formula	space group	system	theory	remark	E$_{form}$ [eV]
MoN	P63/mmc	neutral N vacancy, 32-atom cell, N-rich	RPBE	doubtful: it includes the strain energy of another functional's geometry	1.16
CoAgAs4	P21/c	neutral Ag vacancy, 24-atom cell, from the pure elements	PBE	-	-0.32
LaB6	Pm-3m	neutral O interstitial, 28-atom cell, B-rich	PBE	doubtful: it includes the strain energy of another functional's geometry	0.66
SnSiGe$_{2}$	P1, #1	neutral tin on the germanium site (SnGe) (site 2 of 4), pure-element reservoirs, 32-atom supercell	PBEsol	doubtful: it includes the strain energy of another functional's geometry	0.19